Simulation summary

formula; system; theory; remark; result
Mo(110), with half a layer of O in threefold hollows (2×1); "reaction [C4H9S]* + Ru(EtCp)2 → EtCp* + [C4H9S]Ru(EtCp) (Ru(EtCp)2 = bis(ethylcyclopentadienyl)ruthenium) at a full inhibitor layer of butanethiol (bound by BuSH → C4H9S* + ½ H2; 5.0 per nm²), 1.82 nm² cell, gas at 10 Pa"; transition-state theory on rev-vdW-DF2//r²SCAN+rVV10; "not checked against measurements; a product has no bond to the surface, and might desorb; no saddle was found; the products lie above the transition state; with estimated vibrations"; "log10 of the net rate per site in s⁻¹ at 150 °C, ignoring competing reactions -36.4; log10 of the net rate per site in s⁻¹ at 250 °C, ignoring competing reactions -28.6; log10 of the net rate per site in s⁻¹ at 350 °C, ignoring competing reactions -23.3"
model ruthenium native oxide, disordered RuO2 on Ru(0001), OH density 3.8 per nm²; "reaction C5H7O2* + H2 → Hacac + H* at a full inhibitor layer of acetylacetone (enol) (bound by Hacac + OH* → C5H7O2* + H2O; 2.5 per nm²), A = 1.57 nm², P = 10 Pa"; transition-state theory on rev-vdW-DF2//r²SCAN+rVV10; "r2SCAN+rVV10 missed its lab check on layers' densities and losses; its electronic state is in doubt; may be too slow, as its settled product isn't used; one patch of a glass that a learned potential made; the loss may only thin the layer"; "log10 of the net rate per site in s⁻¹ at 150 °C, ignoring competing reactions -11.1; log10 of the net rate per site in s⁻¹ at 250 °C, ignoring competing reactions -7.8; log10 of the net rate per site in s⁻¹ at 350 °C, ignoring competing reactions -5.7; log10 of the net rate per site in s⁻¹ at 450 °C, ignoring competing reactions -4.3"
(110) face of tungsten with a half monolayer of atomic oxygen adsorbed in threefold hollow positions (2×1 periodicity); "reaction [C2H6N]* + HfCl4 → Cl* + [C2H6N]HfCl3* at a full inhibitor layer of (dimethylamino)trimethylsilane (bound by SiMe3(NMe2) → SiC3H9* + C2H6N*; 1.2 per nm²), A = 1.70 nm², P = 10 Pa"; transition-state theory on optB88-vdW//r²SCAN+rVV10; "not checked against measurements; a higher saddle may lie on the way; an unconfirmed saddle; other bonds change too; the product can fall back, so it assumes a further step that takes 1 s; with estimated vibrations"; "log10 of the net rate per site in s⁻¹ at 150 °C, ignoring competing reactions -0.3; log10 of the net rate per site in s⁻¹ at 250 °C, ignoring competing reactions 1.8; log10 of the net rate per site in s⁻¹ at 350 °C, ignoring competing reactions 0.5"
W-terminated WC(0001), bare; "reaction Ru(dmbd)(CO)3 → C9H9O3Ru* + H* (by C-H scission; Ru(dmbd)(CO)3 = tricarbonyl(2,3-dimethylbutadiene)ruthenium), A = 0.88 nm², P = 10 Pa"; transition-state theory on optB88-vdW//r²SCAN+rVV10; "r2SCAN+rVV10 missed its lab check on sticking probabilities; a lower path may exist; crowded by its periodic images; with estimated vibrations"; "log10 of the net rate per site in s⁻¹ at 150 °C, ignoring competing reactions 4.0; log10 of the net rate per site in s⁻¹ at 250 °C, ignoring competing reactions 4.1; log10 of the net rate per site in s⁻¹ at 350 °C, ignoring competing reactions 4.1; log10 of the net rate per site in s⁻¹ at 450 °C, ignoring competing reactions 4.1"
amorphous HfO2 with 6.7×10¹⁴ OH/cm²; "reaction HfCl4 → HfCl3* + Cl* at a full inhibitor layer of 1,2-ethanedithiol (bound by ethanedithiol + OH* → C2H5S2* + H2O; 3.3 per nm²), less one molecule per cell,, A = 1.19 nm², P = 10 Pa"; transition-state theory on rev-vdW-DF2//r²SCAN+rVV10; "not checked against measurements; from a constrained structure, not a true saddle; one patch of a glass that a learned potential made; the inhibitors move aside, over an unknown barrier; the product can fall back, so it assumes a further step that takes 1 s; the top may be a constrained point on the way into the layer; with estimated vibrations"; "log10 of the net rate per site in s⁻¹ at 150 °C, ignoring competing reactions -3.1; log10 of the net rate per site in s⁻¹ at 250 °C, ignoring competing reactions -5.0; log10 of the net rate per site in s⁻¹ at 350 °C, ignoring competing reactions -6.4"
amorphous Ta2O5 with 4.7 OH per nm²; "reaction O-H* + MoCl5 → O-MoCl4* + HCl at a full inhibitor layer of trimethoxy(propyl)silane (bound by Si(nPr)(OMe)3 + H* → SiC5H13O2* + CH4O; 1.6 per nm²), less one molecule per cell,, 1.27 nm² cell, gas at 10 Pa"; transition-state theory on HSE06-D3(BJ)//r²SCAN+rVV10; "not checked against measurements; one patch of a glass that a learned potential made; the slab has a lower form; with estimated vibrations"; "log10 of the net rate per site in s⁻¹ at 250 °C, ignoring competing reactions 4.1; log10 of the net rate per site in s⁻¹ at 400 °C, ignoring competing reactions 4.1; log10 of the net rate per site in s⁻¹ at 550 °C, ignoring competing reactions 4.0"
clean Pt(111); "reaction MoCl5 → MoCl4* + Cl* at a full inhibitor layer of butylphosphonic acid (bound by BuPO3H2 → PC4H10O3* + ½ H2; 4.8 per nm²), A = 1.67 nm², P = 10 Pa"; transition-state theory on r²SCAN+rVV10; "not checked against measurements; from a constrained structure, not a true saddle; the final products' energy is unknown; the inhibitors move aside, over an unknown barrier; the top may be a constrained point on the way into the layer; with estimated vibrations"; "log10 of the net rate per site in s⁻¹ at 250 °C, ignoring competing reactions -14.3; log10 of the net rate per site in s⁻¹ at 400 °C, ignoring competing reactions -11.3; log10 of the net rate per site in s⁻¹ at 550 °C, ignoring competing reactions -9.4"
amorphous WO3 with 4.1 OH per nm² (a model of tungsten's native oxide); "reaction [C4H9O3P]H* + HfCl4 → [C4H9O3P]HfCl3* + HCl at a full inhibitor layer of butylphosphonic acid (bound by BuPO3H2 + OH* → PC4H10O3* + H2O; 1.4 per nm²), less one molecule per cell,, 1.46 nm² cell, gas at 10 Pa"; transition-state theory on HSE06-D3(BJ)//r²SCAN+rVV10; "not checked against measurements; one patch of a glass that a learned potential made; with estimated vibrations"; "log10 of the net rate per site in s⁻¹ at 150 °C, ignoring competing reactions 4.2; log10 of the net rate per site in s⁻¹ at 250 °C, ignoring competing reactions 4.1; log10 of the net rate per site in s⁻¹ at 350 °C, ignoring competing reactions 4.1"
model of the native oxide film on cobalt, wurtzite CoO(0001) with bridging OH at a surface density of 5.7 nm⁻²; reaction Mo(NtBu)2(NMe2)2 → Mo(NtBu)2(NMe2)* + NMe2* (Mo(NtBu)2(NMe2)2 = bis(tert-butylimido)bis(dimethylamido)molybdenum), A = 1.40 nm², P = 10 Pa; transition-state theory on rev-vdW-DF2//r²SCAN+rVV10; "this method missed its lab check on sticking probabilities; a lower path may exist; the product can fall back, so it assumes a further step that takes 1 s; this method nearly closes the oxide's gap; with estimated vibrations"; "log10 of the net rate per site in s⁻¹ at 150 °C, ignoring competing reactions -2.7; log10 of the net rate per site in s⁻¹ at 250 °C, ignoring competing reactions -5.9; log10 of the net rate per site in s⁻¹ at 350 °C, ignoring competing reactions -8.1; log10 of the net rate per site in s⁻¹ at 450 °C, ignoring competing reactions -9.6"
O-terminated TiN(111) with 1 ML O on the sites of the next N layer and H on 1/3 of the O atoms; "reaction O-[C6H11]* + Ru(EtCp)2 → O-Ru(EtCp)* + [C6H11]EtCp (Ru(EtCp)2 = bis(ethylcyclopentadienyl)ruthenium) at a full inhibitor layer of 3-hexyne (bound by hexyne + H* → C6H11*; 3.1 per nm²), A = 1.62 nm², P = 10 Pa"; transition-state theory on r²SCAN+rVV10; "not checked against measurements; from a constrained structure, not a true saddle; other bonds change too; the final products' energy is unknown; with estimated vibrations"; "log10 of the net rate per site in s⁻¹ at 150 °C, ignoring competing reactions -76.0; log10 of the net rate per site in s⁻¹ at 250 °C, ignoring competing reactions -61.6; log10 of the net rate per site in s⁻¹ at 350 °C, ignoring competing reactions -51.8"
clean Ru(0001); "reaction Ru(acac)3 → C15H20O6Ru* + H* (by C-H scission; Ru(acac)3 = tris(acetylacetonato)ruthenium) at a full inhibitor layer of butanethiol (bound by BuSH → C4H9S* + ½ H2; 5.7 per nm²), less one molecule per cell,, A = 1.57 nm², P = 10 Pa"; transition-state theory on optB88-vdW//r²SCAN+rVV10; "not checked against measurements; a product has no bond to the surface, and might desorb; assumes that the H is carried off; with estimated vibrations"; "log10 of the net rate per site in s⁻¹ at 150 °C, ignoring competing reactions -10.3; log10 of the net rate per site in s⁻¹ at 250 °C, ignoring competing reactions -9.6; log10 of the net rate per site in s⁻¹ at 350 °C, ignoring competing reactions -9.1"
Si0.5Ge0.5(100) whose mixed Si-Ge dimers bear OH on Si and H on Ge, on alternating sides of the row; "reaction Ru(tmm)(CO)3 → Ru(tmm)(CO)2* + CO (Ru(tmm)(CO)3 = tricarbonyl(trimethylenemethane)ruthenium) at a full inhibitor layer of (dimethylamino)trimethylsilane (bound by SiMe3(NMe2) + H* → SiC3H9* + C2H7N; 3.3 per nm²), less one molecule per cell,, A = 1.22 nm², P = 10 Pa"; transition-state theory on HSE06-D3(BJ)//r²SCAN+rVV10; "not checked against measurements; a spectator ligand has slipped on or left its metal; from a constrained structure, not a true saddle; one random arrangement of the alloy; the constraint may raise the top; the true top may be higher; with estimated vibrations"; "log10 of the net rate per site in s⁻¹ at 150 °C, ignoring competing reactions -19.6; log10 of the net rate per site in s⁻¹ at 250 °C, ignoring competing reactions -16.2; log10 of the net rate per site in s⁻¹ at 350 °C, ignoring competing reactions -13.8"